Task: estimate the PBEsol on r2SCAN+rVV10 geometries result for a shorted capacitor of tetragonal (P4mm) PbTiO3 (001) between Ir-ended IrAl(001) electrodes (16 cation planes thick, ending in TiO2 below and PbO above, CsCl-type IrAl strained to fit the film, abrupt single-domain model) (remark: not checked against measurements; the electrode is strained by up to 8.3%).
Answer: energy per unit area for upward polarization relative to downward -0.56 J/m^2

Task: estimate the HSE06 on r2SCAN geometries result for an O atom (bonded to 4 In; 3.21 Å from the defect) at interstitial H (charge +1; as a hydroxyl; nearest metals In at 2.8 Å, Ga at 2.9 Å, In at 2.9 Å, In at 3.1 Å and In at 3.1 Å) in In-Ga-O in the amorphous phase (In:Ga at. ratio 3:1) (remark: such values missed their lab check; a learned potential made the glass; includes a lasting rearrangement of the glass).
Answer: ¹⁷O quadrupolar coupling constant C_Q -2.37 MHz

Q: What does ωB97M-V/SMD//B3LYP-D4 give for the first transition state in the aqueous cleavage of the Si-Si bond of Si(OH)2F-SiH3 (a cluster model of silicon) by F⁻ (3 further explicit waters, etchant at 1 mol/L, associative path; at this point: Si-F forms)?
A: The Wiberg bond index of the Si–Si bond to the leaving group is 0.90, the central Si atomic charge (IAO) is 1.58 e, the IAO charge on the leaving Si is 0.30 e and the Wiberg bond index of the forming Si–F bond is 0.15.

Task: estimate the rev-vdW-DF2 result for a parallel bilayer of PtSe2 on GaSe midway between AbbA BcA and AbbA CaB stacking (stacking listed bottom to top, anions in uppercase, layers strained to a common in-plane lattice constant) (remark: not checked against measurements).
Answer: ΔV (top vacuum − bottom vacuum) -166.2 mV

Q: What does ωB97M-V//ωB97X-D3(BJ) give for the gas-phase dissociative electron attachment e⁻ + Si2H5(NiPr2) → NiPr2⁻ + Si2H5 (parent molecule: (diisopropylamino)disilane) (remark: not checked against measurements)?
A: The thermodynamic energy threshold E_thr at 0 K is 2.94 eV.

Q: What does r2SCAN+rVV10 give for anatase-phase TiO2 in which 1 Al and 1 Ta replace Ti atoms in a cell of 8 formula units (most stable configuration found, cell and ions fully relaxed, P-42m symmetry) (remark: not checked against measurements)?
A: The lattice constant along the shortest axis is 3.769 Å, the second-largest lattice parameter is 3.769 Å, the largest lattice constant is 9.559 Å, the V_f.u. is 33.94 Å3 and the maximum atomic offset with respect to the ideal structure is 0.05 Å.

Q: What does DD-PBE0 on HSE06 geometries give for a zinc-on-gallium antisite defect in IGZO (InGaZnO4) (space group P2/m) (Ga and Zn ordered in rows, charge 0, spin 1/2, about Cs symmetry, nucleus: O with 1 Zn at 2.00 Å and 3 In at 2.16 to 2.17 Å, 2.89 Å from the atom with the most spin, mean of 2 alike)?
A: The ¹⁷O isotropic hyperfine coupling constant is -2.96 MHz, the ¹⁷O anisotropic HFCC A_aniso (A∥ = A_iso + 2A_aniso) is -4.86 MHz and the net spin within the atom's Voronoi cell is 0.025 electrons.

Task: estimate the r2SCAN+rVV10//rev-vdW-DF2 result for CH2CHC adspecies on the Al termination of CuAl2(001) (theta phase) (remark: the same calculation in rev-vdW-DF2 missed its lab check).
Answer: reaction energy of formation from gaseous CH4 and gaseous H2 3.42 eV

Q: What does detailed balance with unit sticking on optB88-vdW//rev-vdW-DF2 give for Ru(CH3)Cp(CO)2 adsorbed on Ru(0001) (remark: the same calculation in rev-vdW-DF2 missed its lab check on binding energies)?
A: The common logarithm of the desorption rate coefficient k_des in s⁻¹ at 200 °C is -8.9, the common logarithm of the desorption rate coefficient k_des in s⁻¹ at 300 °C is -4.1 and the common logarithm of the desorption rate coefficient k_des in s⁻¹ at 400 °C is -0.7.

Task: estimate the TASK on r2SCAN geometries result for heavily doped InGaZnO4 (R3m) in which 1.4×10²¹ niobium atoms per cm³ replace 11.1% of the indium atoms (ordered uncharged dopants of point symmetry m, crystal with separate gallium and zinc layers, r2SCAN-optimized lattice of the undoped material, spin-orbit effects ignored) (remark: the same calculation in HSE06 missed its lab check; another form is close in energy, and other methods may prefer it; dopant states pin the Fermi level, so the carrier count is an estimate).
Answer: m_opt,∥c (undoped host, RBA, matched electron concentration) 0.423 m_0 and optical effective mass perpendicular to the c axis (undoped host, rigid bands, same electron concentration) 0.402 m_0

Task: estimate the r2SCAN result for a Zn atom (bonded to 5 O at 1.96 to 2.29 Å) in amorphous In-Zn oxide (In:Zn = 1:3) (defect-free, quenched sample 2) (remark: such values missed their lab check; a learned potential made the glass).
Answer: nuclear quadrupole coupling constant C_Q of ⁶⁷Zn -16.8 MHz and quadrupole asymmetry parameter η 0.34

Q: What does r2SCAN give for silver diffusion via vacancies in dimolybdenum nitride (Mo2N) (space group I41/amd) (Mo-site substitutional–vacancy pair, vacancy also on the Mo site) (remark: not checked against measurements; the host's order may not be its lowest; the perfect host can distort, which makes this less sure; activation energies built on it missed their lab check)?
A: The barrier to long-range 3D migration is 3.58 eV and the energy of the highest solute–vacancy exchange transition state above the lowest-energy solute–vacancy pair is 1.57 eV.

Q: What does ωB97X-D3(BJ) give for the product complex of the gas-phase reaction Ru(EtCp)2 + SiH(NH2)3 → RuH(EtCp) + Si(NH2)3(cyclo[C(CH2CH3)CHCHCHCH]) (singlet; second reactant: a molecular model of a hydride on nitride; surface modeled: silicon nitride)?
A: The scissile Ru–C bond distance is 2.11 Å, the Mayer bond order of the Ru–C bond broken in the reaction is 2.48, the scissile Si–H bond distance is 2.51 Å, the Mayer bond order of the Si–H bond broken in the reaction is 0.00, the r(Ru–H) for the bond made in the reaction is 1.57 Å and the MBO(Ru–H) for the bond formed during the reaction is 0.76.

Task: estimate the optB88-vdW on rev-vdW-DF2 geometries result for an ordered monolayer of the thiol C2H6S (R-SH → RS* + H*, R = ethyl, H* on a surface anion) on bare (0001) surface of α-Al2O3 (coverage 5.11 molecules nm⁻², 1 per surface cell) (remark: this kind of calculation missed its lab check; such changes were mostly too negative).
Answer: WF shift vs. uncoated substrate (flat-band vacuum-level step) 0.53 eV

Q: What does r2SCAN on r2SCAN+rVV10 geometries give for the reaction Si-O + NH3 → Si-NH2 + H-O of one molecule with one Si-O bond in glassy MgSiO3 (lowest located in a site search for this bond type) (remark: barely checked against measurements; a learned potential made the glass; probably about 0.2 eV too low, to judge by coupled cluster on molecules; the search is unsure in glasses with a metal; the attacked bond doesn't fully break; a higher saddle may lie on the way)?
A: The relative TS energy ΔE_TS (w.r.t. the gas-phase reactant and guest-free glass) is 0.54 eV.

Q: What does ωB97M-V//r2SCAN+rVV10 give for the reaction CoBr* + Cl* → Co vacancy + CoClBr(g) at a top Co atom (originally bonded to 5 Cl) on CoCl2(10-14) (1.49 nm² surface cell) (remark: not checked against measurements)?
A: The desorption energy of the volatile etch product is 3.08 eV.